Computed values

When InHf3N2 (P63/mmc, no. 194) is calculated with r²SCAN, the magnetization M is 0.00 μB/atom.

We ran r²SCAN on La2Si (Pnma) and found that its magnetization M is 0.60 μB/atom.

When Ca8SnN2 (Immm, no. 71) is calculated with r2SCAN+rVV10, the magnetization M is 0.00 μB/atom.

We ran r2SCAN+rVV10 on SrO2 (Pnma, no. 62) and found that its magnetization M is 0.00 μB/atom.